Formula & Case & Functional & Remark & Result \\
\hline
bare (0001) face of ruthenium & reaction triazole → C2H2N3* + H* (by C-H scission; triazole = 1,2,4-triazole), 1.01 nm² slab cell, gas phase at 10 Pa & transition-state theory on r2SCAN+rVV10 & this method missed its lab check on sticking probabilities & Arrhenius activation energy for reaction from the adsorbed state (250 °C) 0.41 eV; log₁₀ of the Arrhenius prefactor for the surface reaction starting from the adsorbed state, in s⁻¹, at 250 °C 13.7; lg(k/s⁻¹) for the reaction starting from the adsorbed state, 250 °C 9.7; log10(k_−1/s⁻¹) for the reverse step at 250 °C 1.1; log10 of the probability of reaction per gas-surface collision at 250 °C 0.0 \\
bare (110) face of tungsten & reaction IMe → C5H7N2* + H* (by C-H scission; IMe = 1,3-dimethylimidazol-2-ylidene), 1.13 nm² slab cell, gas phase at 10 Pa & transition-state theory on rev-vdW-DF2//r2SCAN+rVV10 & this method missed its lab check on sticking probabilities & Arrhenius activation energy for reaction from the adsorbed state (250 °C) 0.86 eV; lg(k/s⁻¹) for the reaction starting from the adsorbed state, 250 °C 4.3; log10(k_−1/s⁻¹) for the reverse step at 250 °C 0.9; log10 of the probability of reaction per gas-surface collision at 250 °C 0.0 \\
amorphous SiO$_{2}$ surface bearing 4.1 OH groups per nm² & reaction C2H5O* + H2 → EtOH + H* at a full inhibitor layer of ethanol (bound by EtOH + OH* → C2H5O* + H2O; 3.4 per nm²), 1.45 nm² slab cell, gas phase at 10 Pa & transition-state theory on optB88-vdW//r2SCAN+rVV10 & r2SCAN+rVV10 missed its lab check on layers' densities and losses; one patch of a glass that a learned potential made; the saddle covers only part of the step; the slab has a lower form & Arrhenius activation energy for reaction from the adsorbed state (250 °C) 2.31 eV; lg(k/s⁻¹) for the reaction starting from the adsorbed state, 250 °C -12.1; log10(k_−1/s⁻¹) for the reverse step at 250 °C -0.2; log10 of the probability of reaction per gas-surface collision at 250 °C -23.7 \\
amorphous HfO$_{2}$ surface bearing 6.7 OH groups per nm² & reaction O-H* + HfI4 → O-HfI3* + HI at a full inhibitor layer of bis(dimethylamino)dimethylsilane (bound by SiMe2(NMe2)2 + H* → SiC4H12N* + C2H7N; 1.7 per nm²), less one molecule per cell,, 1.19 nm² slab cell, gas phase at 10 Pa & transition-state theory on optB88-vdW//r2SCAN+rVV10 & not checked against measurements; from a constrained structure, not a true saddle; one patch of a glass that a learned potential made; the top may be a constrained point on the way into the layer; with estimated vibrations & Arrhenius activation energy for reaction from the adsorbed state (250 °C) 0.35 eV; lg(k/s⁻¹) for the reaction starting from the adsorbed state, 250 °C 10.1; log10 of the probability of reaction per gas-surface collision at 250 °C 0.0 \\
amorphous Al$_{2}$O$_{3}$ surface bearing 7.2 OH groups per nm² & reaction C3H9OSi* + H2 → C3H10OSi + H* at a full inhibitor layer of (dimethylamino)trimethylsilane (bound by SiMe3(NMe2) + H* → SiC3H9* + C2H7N; 2.7 per nm²), 1.11 nm² slab cell, gas phase at 10 Pa & transition-state theory on rev-vdW-DF2//r2SCAN+rVV10 & r2SCAN+rVV10 missed its lab check on layers' densities and losses; one patch of a glass that a learned potential made; the slab has a lower form & Arrhenius activation energy for reaction from the adsorbed state (250 °C) 1.98 eV; lg(k/s⁻¹) for the reaction starting from the adsorbed state, 250 °C -8.8; log10(k_−1/s⁻¹) for the reverse step at 250 °C 10.3; log10 of the probability of reaction per gas-surface collision at 250 °C -21.1 \\
bare (110) face of molybdenum & reaction MoCl5 → MoCl4* + Cl* at a full inhibitor layer of diethyl disulfide (bound by Et2S2 → 2 C2H5S*; 2.6 per nm²), less one molecule per cell,, 1.54 nm² slab cell, gas phase at 10 Pa & transition-state theory on optB88-vdW//r2SCAN+rVV10 & not checked against measurements; an unconfirmed saddle; the inhibitors move aside, over an unknown barrier; with estimated vibrations & Arrhenius activation energy for reaction from the adsorbed state (400 °C) 0.07 eV; lg(k/s⁻¹) for the reaction starting from the adsorbed state, 400 °C 12.7; log10(k_−1/s⁻¹) for the reverse step at 400 °C 11.6; log10(forward TOF / s⁻¹) at 400 °C, without the back reaction 4.1 \\
bare (111) face of copper & reaction SiH2I2 → SiHI2* + H* at a full inhibitor layer of aniline (bound by aniline → C6H6N* + ½ H2; 5.4 per nm²), less one molecule per cell,, 1.48 nm² slab cell, gas phase at 10 Pa & transition-state theory on r2SCAN+rVV10 & not checked against measurements; from a constrained structure, not a true saddle; the top may be a constrained point on the way into the layer; with estimated vibrations & Arrhenius activation energy for reaction from the adsorbed state (400 °C) 0.50 eV; log₁₀ of the Arrhenius prefactor for the surface reaction starting from the adsorbed state, in s⁻¹, at 400 °C 12.2; lg(k/s⁻¹) for the reaction starting from the adsorbed state, 400 °C 8.4; log10(k_−1/s⁻¹) for the reverse step at 400 °C 5.1; log10 of the probability of reaction per gas-surface collision at 400 °C -6.8 \\
amorphous Si3N4 with 4.3 NH2 and 4.3 NH per nm² & reaction [C5H7O2]* + Ru(dmpd)2 → dmpd* + [C5H7O2]Ru(dmpd) (Ru(dmpd)2 = bis(2,4-dimethylpentadienyl)ruthenium) at a full inhibitor layer of acetylacetone (enol) (bound by Hacac + NH2* → C5H7O2* + NH3; 3.4 per nm²), 1.16 nm² cell, gas at 10 Pa & transition-state theory on ωB97M-V//r2SCAN+rVV10 & not checked against measurements; from a constrained structure, not a true saddle; its edge-sharing tetrahedra may be unusually reactive; one patch of a glass that a learned potential made; the slab has a lower form; with estimated vibrations & Arrhenius activation energy for reaction from the adsorbed state (250 °C) 7.89 eV; lg(k/s⁻¹) for the reaction starting from the adsorbed state, 250 °C -63.1; log10 of the probability of reaction per gas-surface collision at 250 °C -75.4 \\
amorphous TiO$_{2}$ surface bearing 4.1 OH groups per nm² & reaction O-H* + Ru(EtCp)2 → O-Ru(EtCp)* + EtCpH (Ru(EtCp)2 = bis(ethylcyclopentadienyl)ruthenium) at a full inhibitor layer of pyridine (bound by pyridine + H* → C5H6N*; 1.4 per nm²), 1.46 nm² slab cell, gas phase at 10 Pa & transition-state theory on rev-vdW-DF2//r2SCAN+rVV10 & not checked against measurements; one patch of a glass that a learned potential made; the reference layer relaxed to a lower form; with estimated vibrations & Arrhenius activation energy for reaction from the adsorbed state (250 °C) 2.27 eV; lg(k/s⁻¹) for the reaction starting from the adsorbed state, 250 °C -9.1; log10(k_−1/s⁻¹) for the reverse step at 250 °C 6.2; E$_{a}$ for desorption of the gaseous product (Arrhenius, 250 °C) 0.75 eV; 250 °C desorption rate constant of the gaseous product, as log10(k/s⁻¹) 11.0; log10 of the probability of reaction per gas-surface collision at 250 °C -20.5 \\
OH-terminated disordered RuO$_{2}$ layer on Ru(0001) at 3.8 OH/nm², modelling native ruthenium oxide & reaction [C4H9S]* + Ru(tmm)(CO)3 → [C4H9S]Ru(tmm)(CO)2* + CO (Ru(tmm)(CO)3 = tricarbonyl(trimethylenemethane)ruthenium) at a full inhibitor layer of butanethiol (bound by BuSH + OH* → C4H9S* + H2O; 3.8 per nm²), less one molecule per cell,, 1.57 nm² slab cell, gas phase at 10 Pa & transition-state theory on rev-vdW-DF2//r2SCAN+rVV10 & not checked against measurements; an unconfirmed saddle; its electronic state is in doubt; one patch of a glass that a learned potential made; the reference layer relaxed to a lower form; with estimated vibrations & Arrhenius activation energy for reaction from the adsorbed state (250 °C) 2.03 eV; lg(k/s⁻¹) for the reaction starting from the adsorbed state, 250 °C -7.1; log10(k_−1/s⁻¹) for the reverse step at 250 °C 5.4; log10 of the probability of reaction per gas-surface collision at 250 °C -20.9 \\
Cl-passivated Si(100)-2×1 with each dimer atom bonded to one Cl & reaction Cl* + SiMe3(NMe2) → NMe2* + SiMe3Cl (SiMe3(NMe2) = (dimethylamino)trimethylsilane), 1.18 nm² slab cell, gas phase at 10 Pa & transition-state theory on optB88-vdW//r2SCAN+rVV10 & r2SCAN+rVV10 missed its lab check on sticking probabilities; a higher saddle may lie on the way & Arrhenius activation energy for reaction from the adsorbed state (250 °C) 1.91 eV; lg(k/s⁻¹) for the reaction starting from the adsorbed state, 250 °C -9.6; log10(k_−1/s⁻¹) for the reverse step at 250 °C -9.4; log10 of the probability of reaction per gas-surface collision at 250 °C -21.5 \\
clean TiN(100) surface & reaction [C4H9S]* + Mo(C6H6)2 → [C4H9S]Mo(C6H6)* + C6H6 at a full inhibitor layer of butanethiol (bound by BuSH → C4H9S* + ½ H2; 5.6 per nm²), 1.78 nm² slab cell, gas phase at 10 Pa & transition-state theory on rev-vdW-DF2//r2SCAN+rVV10 & not checked against measurements; from a constrained structure, not a true saddle; its electronic state is in doubt; the reference layer relaxed to a lower form; with estimated vibrations & Arrhenius activation energy for reaction from the adsorbed state (250 °C) 5.93 eV; lg(k/s⁻¹) for the reaction starting from the adsorbed state, 250 °C -44.4 \\
bare C54-TiSi$_{2}$(001) slab & reaction Hf(NMe2)4 → Hf(NMe2)3* + NMe2* (Hf(NMe2)4 = tetrakis(dimethylamido)hafnium), 1.57 nm² slab cell, gas phase at 10 Pa & transition-state theory on r2SCAN+rVV10 & this method missed its lab check on sticking probabilities; the slab has a lower form & Arrhenius activation energy for reaction from the adsorbed state (250 °C) 0.67 eV; log₁₀ of the Arrhenius prefactor for the surface reaction starting from the adsorbed state, in s⁻¹, at 250 °C 12.7; lg(k/s⁻¹) for the reaction starting from the adsorbed state, 250 °C 6.3; log10(k_−1/s⁻¹) for the reverse step at 250 °C 4.3; log10(forward TOF / s⁻¹) at 250 °C, without the back reaction 4.1 \\
amorphous Ta2O5 with 4.7 OH per nm² & reaction [C6H5N]H* + Hf(NMe2)4 → [C6H5N]Hf(NMe2)3* + HNMe2 (Hf(NMe2)4 = tetrakis(dimethylamido)hafnium) at a full inhibitor layer of aniline (bound by aniline + OH* → C6H6N* + H2O; 3.9 per nm²), 1.27 nm² cell, gas at 10 Pa & transition-state theory on ωB97M-V//r2SCAN+rVV10 & not checked against measurements; from a constrained structure, not a true saddle; one patch of a glass that a learned potential made; the slab has a lower form; with estimated vibrations & Arrhenius activation energy for reaction from the adsorbed state (250 °C) 1.30 eV; lg(k/s⁻¹) for the reaction starting from the adsorbed state, 250 °C -4.0; log10 of the probability of reaction per gas-surface collision at 250 °C -15.8 \\
Cu2O(100) with 5.6 bridging OH per nm² (a model of copper's native oxide) & reaction Ru(EtCp)2 → C14H17Ru* + H* (by C-H scission, and then H2O leaves to the gas; Ru(EtCp)2 = bis(ethylcyclopentadienyl)ruthenium) at a full inhibitor layer of (dimethylamino)trimethylsilane (bound by SiMe3(NMe2) + H* → SiC3H9* + C2H7N; 2.8 per nm²), 1.43 nm² cell, gas at 10 Pa & transition-state theory on HSE06-D3(BJ)//r2SCAN+rVV10 & not checked against measurements; a higher saddle may lie on the way; a surface atom is drawn up, over an unknown barrier; an unconfirmed saddle; with estimated vibrations & Arrhenius activation energy for reaction from the adsorbed state (250 °C) 3.04 eV; lg(k/s⁻¹) for the reaction starting from the adsorbed state, 250 °C -15.3; log10(k_−1/s⁻¹) for the reverse step at 250 °C 8.4; log10 of the probability of reaction per gas-surface collision at 250 °C -31.8 \\